Calculated properties

[RPBE] Si substituting for Mo at the coincidence interface of tetragonal MoSi₂(110) with TiN(001), one antisite atom per 1.06 nm², matched at 6:12 surface cells, rotated by 1.7°, TiN strained by 2.7% and -3.8% (remark: not checked against measurements; an idealized interface, with no sites tried inside the TiN): segregation energy from a substitutional site in bulk MoSi2 (negative if bound) (most stable site) = -3.08 eV